{"compound": "Pd₂ZnAl", "space_group": "P4/mmm, tetragonal", "method": "r²SCAN", "shear modulus [GPa]": 42.6, "Young's modulus [GPa]": 117, "Poisson ratio": 0.38, "density [g/cm³]": 9.01, "hydrostatic bulk modulus [GPa]": 163, "universal anisotropy index": 5.4}
{"compound": "Zn₂InTaN₄", "space_group": "Pmn2₁, orthorhombic", "method": "GW (G0W0 from r²SCAN)", "calculated least direct gap [eV]": 3.17, "quasiparticle weight at valence top": 0.77, "quasiparticle weight at conduction bottom": 0.81, "calculated band gap with spin-orbit coupling [eV]": 2.95, "calculated least direct gap with spin-orbit coupling [eV]": 3.17}
{"compound": "TlI3", "space_group": "R-3m", "method": "HSE", "calculated band gap [eV]": 1.34}
{"compound": "Rb3PaNp2Te6", "space_group": "C2/m", "method": "r²SCAN+rVV10", "site moments (Pa) [μB]": 1.46, "site moments (Np) [μB]": 3.92}
{"compound": "Hf₂Ni₂GaBi", "space_group": "I4̄2d, tetragonal", "method": "HSE", "calculated least direct gap [eV]": 0.43, "calculated band gap with spin-orbit coupling [eV]": 0.40, "calculated least direct gap with spin-orbit coupling [eV]": 0.40}
{"compound": "Sc₄PtGeO", "space_group": "Cmcm, orthorhombic", "method": "r²SCAN", "electrons per atom (filled shells, Sc 3d)": 1.8, "band centre from the Fermi level (filled shells, Sc 3d) [eV]": -2.34, "electrons per atom (filled shells, Pt 5d)": 9.0, "band centre from the Fermi level (filled shells, Pt 5d) [eV]": -3.61, "electrons per atom (filled shells, Ge 4s)": 1.4, "band centre from the Fermi level (filled shells, Ge 4s) [eV]": -8.84}
{"compound": "InVSbO₆", "space_group": "C2/c, monoclinic", "method": "r²SCAN+U", "magnetisation [T]": 0.11}
{"compound": "Cs2NaC6N9", "space_group": "P63/m", "method": "r²SCAN", "field gradient Vzz (Cs) [×10²¹ V/m²]": 1.52, "field gradient's asymmetry (Cs)": 0.00, "quadrupole coupling size (Cs) [MHz]": 0.126, "highest NQR line (Cs) [MHz]": 0.027, "field gradient Vzz (Na) [×10²¹ V/m²]": 0.00, "field gradient Vzz (C) [×10²¹ V/m²]": -2.86}
{"compound": "Ba₃SrOs₂O₉", "space_group": "P3̄m1, trigonal", "method": "r²SCAN", "Neel temperature [K]": 400, "mean field temperature [K]": 763, "Curie Weiss temperature [K]": -913, "magnon bandwidth [meV]": 152, "fastest magnon speed [km/s]": 56, "slowest magnon speed [km/s]": 44}
{"compound": "La₅P₄S", "space_group": "I4/mmm, tetragonal", "method": "r²SCAN+rVV10", "electrons per atom (filled shells, La 5d)": 1.9, "electrons per atom (filled shells, La 4f)": 0.2, "band centre from the Fermi level (filled shells, La 4f) [eV]": -2.08, "electrons per atom (filled shells, P 3p)": 3.9, "band centre from the Fermi level (filled shells, P 3p) [eV]": -2.22, "electrons per atom (filled shells, S 3p)": 4.6}
{"compound": "BiCrI₆", "space_group": "C2, monoclinic", "method": "r²SCAN+U+rVV10", "electron effective mass [electron masses]": 1.80}
{"compound": "AgBiTeO₆", "space_group": "P3̄1c, trigonal", "method": "r²SCAN", "permittivity at 633 nm (ε1)": 3.1, "permittivity at 633 nm (ε2)": 1.5}
{"compound": "SrNiF4", "space_group": "P21/c", "method": "r²SCAN+U", "mean Bader basin volume (Sr) [Å³]": 16.7, "mean Bader basin volume (Ni) [Å³]": 8.8, "mean Bader basin volume (F) [Å³]": 14.0}
{"compound": "Sc4FeCu", "space_group": "P4/mmm", "method": "r²SCAN", "log moment slope with log volume": 1.35, "hydrostatic bulk modulus [GPa]": 68.8}
{"compound": "Sc4Ru2PdIn", "space_group": "R-3m", "method": "r²SCAN", "quadrupole coupling size (Pd) [MHz]": 25.3, "highest NQR line (Pd) [MHz]": 7.59, "field gradient Vzz (In) [×10²¹ V/m²]": -1.31, "field gradient's asymmetry (In)": 0.00, "quadrupole coupling size (In) [MHz]": 24.4, "highest NQR line (In) [MHz]": 4.07}
{"compound": "U₂Mo₃Si₄", "space_group": "P2₁/c, monoclinic", "method": "r²SCAN", "sizes of spin moments (with spin-orbit coupling, U) [μB]": 1.77, "net spin moment (with spin-orbit coupling) [μB per formula unit]": 3.86}